rhombohedral AlInSc2N4 [R3m], R3m ordered phase, 30% dissimilar pairs by DFT (r2SCAN) (remark: doubtful: it includes the strain energy of another functional's geometry) -> configurational energy relative to the ordered R-3m structure containing 40% unlike pairs -4.952 meV/atom
trigonal Sn3S2Se [P-3m1] by PET-MAD-S 1.6 (machine-learned potential) -> volume 26 Å³ per atom